DFT results

At the r2SCAN+rVV10 level, Li6GeBr8 (Fm-3m) shows a conduction-band density of states effective mass of 1.39 mₑ, an electron effective mass in the lightest direction of 0.53 mₑ, a m*e along the heaviest axis of 0.53 mₑ, a vertical energy gap from the conduction band edge to the next band up of 1.16 eV, a m*_DOS,h of 6.78 mₑ and a smallest principal effective mass of holes of 1.73 mₑ.

According to r2SCAN+U, spinel Ni2GeO4 has a conduction-band density of states effective mass of 0.34 mₑ, a smallest vertical gap to the next band up among states near the conduction band edge of 0.82 eV, an electron effective mass in the lightest direction of 0.35 mₑ, a m*e along the heaviest axis of 0.35 mₑ, a vertical energy gap from the conduction band edge to the next band up of 0.92 eV and a m*_DOS,h of 4.17 mₑ.

At the r2SCAN+D4 level, ScOI (R-3m) shows a conduction-band density of states effective mass of 4.24 mₑ, a smallest vertical gap to the next band up among states near the conduction band edge of 0.93 eV, an electron effective mass in the lightest direction of 1.06 mₑ, a m*e along the heaviest axis of 37.04 mₑ, a vertical energy gap from the conduction band edge to the next band up of 1.02 eV and a m*_DOS,h of 1.77 mₑ.

At the r2SCAN+rVV10 level, Pb3SnSe3Br2 (P3m1) shows a conduction-band density of states effective mass of 0.31 mₑ, an electron effective mass in the lightest direction of 0.21 mₑ, a m*e along the heaviest axis of 1.05 mₑ, a vertical energy gap from the conduction band edge to the next band up of 0.85 eV, a m*_DOS,h of 0.34 mₑ and a smallest principal effective mass of holes of 0.25 mₑ.

According to r²SCAN, Rb3TlF4 (Pm-3m) has a conduction-band density of states effective mass of 1.96 mₑ, an electron effective mass in the lightest direction of 0.74 mₑ, a m*e along the heaviest axis of 0.74 mₑ, a vertical energy gap from the conduction band edge to the next band up of 1.32 eV, a m*_DOS,h of 0.69 mₑ and a smallest principal effective mass of holes of 0.71 mₑ.

At the r²SCAN level, Lu2O2S (P-3m1) shows a conduction-band density of states effective mass of 1.17 mₑ, an electron effective mass in the lightest direction of 0.62 mₑ, a m*e along the heaviest axis of 0.78 mₑ, a vertical energy gap from the conduction band edge to the next band up of 2.65 eV, a m*_DOS,h of 2.95 mₑ and a smallest principal effective mass of holes of 0.69 mₑ.

At the r²SCAN level, In2S3 (R3m) shows a conduction-band density of states effective mass of 0.18 mₑ, an electron effective mass in the lightest direction of 0.19 mₑ, a m*e along the heaviest axis of 0.19 mₑ, a vertical energy gap from the conduction band edge to the next band up of 2.05 eV, a r2SCAN DOS effective mass of holes of 8.11 mₑ and a smallest principal effective mass of holes of 1.71 mₑ.

According to r²SCAN, Sr2ThMn2As4 (R-3m) has a conduction-band density of states effective mass of 1.91 mₑ, an electron effective mass in the lightest direction of 0.48 mₑ, a m*e along the heaviest axis of 1.97 mₑ, a vertical energy gap from the conduction band edge to the next band up of 1.00 eV, a m*_DOS,h of 1.41 mₑ and a smallest principal effective mass of holes of 0.43 mₑ.